Simulation summary

ordered CsGaBr2.5Cl0.5 (P1, #1)
functional: LDA
remark: doubtful: it includes the strain energy of another functional's geometry
mixing energy relative to CsGaCl3 and CsGaBr3 in the P-1 structure: 0.844 meV atom⁻¹